Computed values

* amorphous InGaZnO4 of low density (5.53 g/cm³), O atom (neighbours Zn at 1.90 Å (which has 4 O), Ga at 1.95 Å (5 O), Zn at 1.98 Å (4 O), In at 2.32 Å (6 O)), defect-free, quenched sample 1, 1 eV broadening, energy scale calibrated to ZnO's measured peak: r2SCAN with a full core hole (remark: not checked against measurements; a learned potential made the glass) peak cross-section of the O K-edge absorption (1st of 3 peaks) 1.26 Mb, peak cross-section of the O K-edge absorption (2nd of 3 peaks) 0.84 Mb, peak cross-section of the O K-edge absorption (3rd of 3 peaks) 0.44 Mb
* non-crystalline In–Ga–Zn oxide with [In]:[Ga]:[Zn] = 10:1:1, O atom (neighbours In at 2.07 Å (which has 5 O), In at 2.10 Å (6 O), In at 2.16 Å (6 O)), defect-free, quenched sample 2, 1 eV broadening, energy scale calibrated to ZnO's measured peak: r2SCAN with half a core hole (remark: not checked against measurements; a learned potential made the glass) peak cross-section of the O K-edge absorption (1st of 3 peaks) 1.06 Mb, peak cross-section of the O K-edge absorption (2nd of 3 peaks) 0.88 Mb, peak cross-section of the O K-edge absorption (3rd of 3 peaks) 0.84 Mb